formula; theory; remark; result
reaction CH2C(C)C(CH2)CH2* + O* → CH2C(C)C(CH)CH2* + OH* on the Ru(10-15) surface; harmonic transition-state theory on r2SCAN+rVV10//rev-vdW-DF2; the same calculation in rev-vdW-DF2 missed its lab check on barriers; "log10 of the site-normalized forward rate constant in s⁻¹ at unit coverages, 200 °C -4.5; log10 of the site-normalized forward rate constant in s⁻¹ at unit coverages, 300 °C -1.5; log10 of the site-normalized forward rate constant in s⁻¹ at unit coverages, 400 °C 0.7; log10 kb (s⁻¹ per site, unit coverages) at 300 °C -0.6"
dissociation step *Mo(CO)2(NO) → *Mo(CO)(NO) + *CO on the (321) facet of Mo; harmonic transition-state theory on r2SCAN+rVV10//rev-vdW-DF2; "the same calculation in rev-vdW-DF2 missed its lab check on barriers; the saddle has no imaginary mode on a rigid slab"; "base-10 logarithm of the forward reaction rate constant in s⁻¹ at 200 °C 7.0; base-10 logarithm of the forward reaction rate constant in s⁻¹ at 300 °C 8.1; base-10 logarithm of the forward reaction rate constant in s⁻¹ at 400 °C 8.8; log10 kb (s⁻¹ per site, unit coverages) at 300 °C 7.6"